Ni3Si (Pm-3m) was studied in r2SCAN, where its density equals 8.15 g/cm³, its energy above competing phases equals -19 meV/atom, its cohesive energy equals 5.09 eV/atom and its states at Fermi level equals 0.51 per eV per atom. Experiment gives it a density of 7.9 g/cm³ (cubic).
Within r2SCAN, ZrIr4Be (P4/nmm) is found to have a density of 17.21 g/cm³, an energy above competing phases of 77 meV/atom, a cohesive energy of 6.98 eV/atom and a states at Fermi level of 0.52 per eV per atom.
hexagonal Sn3BeZr5 (P63/mcm, #193) was studied in r2SCAN, where its density equals 7.28 g/cm³, its energy above competing phases equals -28 meV/atom, its cohesive energy equals 5.29 eV/atom and its states at Fermi level equals 0.70 per eV per atom.
orthorhombic ZnAgKS2 (Cmme, #67) was studied in r2SCAN+rVV10, where its density equals 3.90 g/cm³, its energy above competing phases equals 32 meV/atom and its cohesive energy equals 3.24 eV/atom.
Within r2SCAN+U, monoclinic VCr2O5 (Cc, #9) is found to have a density of 4.87 g/cm³ and an energy above competing phases of 21 meV/atom.
trigonal Nb2AlK3O8 (P-3m1, #164) was studied in r2SCAN, where its density equals 3.61 g/cm³ and its cohesive energy equals 5.66 eV/atom.
hexagonal In9Ir2Ba (P6/mmm, #191) was studied in r2SCAN, where its density equals 8.65 g/cm³, its energy above competing phases equals -18 meV/atom, its cohesive energy equals 3.55 eV/atom and its states at Fermi level equals 0.16 per eV per atom.
tetragonal CuK3Ge4 (P-4m2, #115) was studied in PBE, where its density equals 3.17 g/cm³, its energy above competing phases equals 45 meV/atom and its cohesive energy equals 2.79 eV/atom.
hexagonal BeScSi (P63/mmc, #194) was studied in r2SCAN, where its density equals 3.01 g/cm³, its energy above competing phases equals -24 meV/atom, its cohesive energy equals 4.79 eV/atom and its states at Fermi level equals 0.41 per eV per atom.
Within PBE, cubic Cu2MgDy (Fm-3m, #225) is found to have a density of 7.09 g/cm³, an energy above competing phases of 22 meV/atom and a states at Fermi level of 0.82 per eV per atom.
trigonal KYS2O8 (P-3m1, #164) was studied in r2SCAN, where its density equals 2.75 g/cm³ and its cohesive energy equals 5.01 eV/atom.
Within r2SCAN, tetragonal MgCuTlSe2 (I-4m2, #119) is found to have a density of 6.31 g/cm³, an energy above competing phases of 39 meV/atom and a cohesive energy of 3.29 eV/atom.
Within PBE, triclinic SnRb4O4 (P-1, #2) is found to have a density of 4.09 g/cm³, an energy above competing phases of -82 meV/atom and a cohesive energy of 3.54 eV/atom.
BiNi3O6 (C2/m) was studied in r2SCAN+rVV10, where its density equals 6.84 g/cm³ and its cohesive energy equals 4.53 eV/atom.
Within PBE, rhombohedral BiLuBr6 (R3, #146) is found to have a density of 4.31 g/cm³, an energy above competing phases of -1 meV/atom and a cohesive energy of 3.19 eV/atom.
KBC7 (R-3m) was studied in r2SCAN, where its density equals 1.87 g/cm³ and its cohesive energy equals 6.82 eV/atom.